Calculated properties

r²SCAN gives tetragonal ScMgZrPd in P4mm a minimum magnesium–palladium bond distance d_min of 2.77 Å, a minimum scandium–palladium bond distance d_min of 2.81 Å and a minimum scandium–zirconium bond distance d_min of 3.14 Å.

r2SCAN+rVV10 gives C11H4F3NS in P-1 a ΔHf of -0.27 eV/atom.